Simulation summary

crystal & space group & method & width of hyperbolic range [eV] & mean interband ε2 from 800 to 2500 nm \\
\hline
Mo$_{2}$VW$_{3}$ & Cmmm & r2SCAN & 0.00 & 33 \\
In1 Pr2 Pt2 & #127 & r2SCAN & 0.00 & 40 \\